formula  symmetry  case  method  remark  substitution energy [eV]
Ni5SiAs  P4/mmm  P substituting for As, 1 in 4  PET-MAD-S 1.6 (machine-learned potential)  -  -0.88
Ti5Si3 (pentatitanium trisilicide)  #193  Nb_Ti center (8-fold site), sublattice concentration 1/30  PET-OMAD-S (machine-learned potential)  -  0.21
BaPdGeSi2  I4mm  As substituting for Ge, 1 in 5  DFT-PBEsol  -  -0.26
RuB  P-6m2  V substituting for Ru, 1 in 18  r2SCAN+SOC  doubtful: it includes the strain energy of another functional's geometry  0.76
wurtz-kesterite Li2ZnSnSe4  -  Pb_Li center (site 1 of 2), sublattice concentration 1/8  DFT-r2SCAN  -  2.69
TiNb2C2  #15  Si_C center, sublattice concentration 1/12  GAM  doubtful: it includes the strain energy of another functional's geometry  2.01
Co2Al3  #139  Cu_Co center, sublattice concentration 1/10  DFT-r2SCAN  -  0.94
KAu2PSe4  #23  Si_P center, sublattice concentration 1/4  DFT-HSE06  doubtful: it includes the strain energy of another functional's geometry  -0.36